First-principles data

MACE-MPA-0 (machine-learned potential) gives tetragonal PbBaO3 [I4/mcm] (+1% equibiaxial strain in (100)) a strain energy Es of 1.829 meV atom⁻¹ and a mean biaxial stress (tension positive) of 1.755 GPa.